compound; system; method; remark; result
an O vacancy near the interface of orthorhombic Hf0.5Zr0.5O2(100) on amorphous Al2O3; 5.9 Å into the orthorhombic Hf0.5Zr0.5O2 from interface 1, at a site bonded to 1 Hf + 2 Zr; HSE06; "one site in one model; this method missed its lab check"; "effective correlation energy U (charge 0) 0.96 eV; effective correlation energy U (charge -1) -0.12 eV"
O vacancy near the interface between amorphous Al₂O₃ and monolayer WSe₂, Al₂O₃ on top; at a depth of 4.9 Å in amorphous Al₂O₃ from interface 2, 3-fold coordinated by Al; HISS; "one site in one model; not converged with the cell's size; a lower structure may be missing; the same calculation in HSE06 missed its lab check"; effective correlation energy U (charge +1) -1.41 eV
H interstitial near the interface between HfO₂/SiO₂ and Si₀.₅Ge₀.₅(001) strained to Si; 0.6 Å into the amorphous SiO2 from interface 1, the upper (001) face of Si0.5Ge0.5 against SiO2, bonded to 1 Ge + 1 Si at charge +1, bonded to 1 Si at charge -1; HSE06; "one site in one model; its rebonding leaves an atom further out short of a bond; its depth differs with its charge; this method missed its lab check"; effective correlation energy U (charge 0) 0.09 eV
V_Si near the interface of SiO₂ on the polar faces of 4H-SiC, model 3; Si-face (0001) 4H-SiC/SiO₂ interface 1, 0.6 Å into the 4H-SiC, 3C+1O coordination; HISS; "one site in one model; includes a wider rearrangement of the stack; the same calculation in HSE06 missed its lab check"; "effective correlation energy U (charge -2) 0.95 eV; effective correlation energy U (charge -3) 0.69 eV"
a Si vacancy near the interface of HfO2/SiO2 on Si(001); 1.7 Å into the Si from interface 1, the upper (001) face of Si against SiO2, at a site bonded to 4 Si; HSE06; "one site in one model; includes a wider rearrangement of the stack; not converged with the cell's size; this method missed its lab check"; effective correlation energy U (charge -1) 0.53 eV
H_i near a-Al₂O₃ on β-Ga₂O₃(-201); 0.2 Å into the β-Ga2O3 from interface 1, bonded to 1 O at charge +1, bonded to 3 Al at charge -1; TASK; "one site in one model; its depth differs with its charge; the same calculation in HSE06 missed its lab check"; effective correlation energy U (charge 0) -3.67 eV
interstitial O near the interface of amorphous Al2O3 on bixbyite In2O3(001); 2.7 Å into the amorphous Al2O3 from interface 2, bonded to 1 Al + 1 In + 1 O at charge +2, bonded to 2 Al + 2 In at charge -2; HISS; "one site in one model; the defect moves or rebonds away from this site; not converged with the cell's size; its depth differs with its charge; the same calculation in HSE06 missed its lab check"; effective correlation energy U (charge 0) 1.78 eV
O monovacancy near the interface of Al₂O₃-capped, As-terminated In₀.₅Ga₀.₅As(001); 1.3 Å into the amorphous Al2O3 from interface 2, the lower As-terminated (001) face of In0.5Ga0.5As against Al2O3, at a site bonded to 3 Al; TASK; "one site in one model; includes a wider rearrangement of the stack; not converged with the cell's size; a lower structure may be missing; the same calculation in HSE06 missed its lab check"; effective correlation energy U (charge +1) -1.56 eV
an O vacancy near the interface of Al2O3 on As-terminated GaAs(001); 4.7 Å into the amorphous Al2O3 from interface 1, the upper As-terminated (001) face of GaAs against Al2O3, at a site bonded to 2 Al; TASK; "one site in one model; a lower structure may be missing; the same calculation in HSE06 missed its lab check"; effective correlation energy U (charge +1) -0.67 eV
N vacancy close to the GaN(1-100)/SiO₂ interface; GaN side of interface 1, d = 0.5 Å, NN = 3 Ga + 1 Si; HISS; "one site in one model; the same calculation in HSE06 missed its lab check"; effective correlation energy U (charge -2) 0.65 eV
interstitial O near the a-HfO₂/a-InGa₃Zn₂O₈ interface; d = 1.1 Å into a-InGa₃Zn₂O₈ (interface 1), coordination 1 Hf + 1 O for charge +2 and 1 Ga + 1 Hf + 1 In for charge -2; HSE06; "one site in one model; this method missed its lab check"; effective correlation energy U (charge +1) 0.06 eV
interstitial H near the interface of pseudomorphic Ge on Si(001); 0.0 Å into the Si from interface 1, bonded to 1 Ge + 1 Si at charge +1, bonded to 1 Si at charge -1; r²SCAN; "one site in one model; the same calculation in HSE06 missed its lab check"; effective correlation energy U (charge 0) -0.51 eV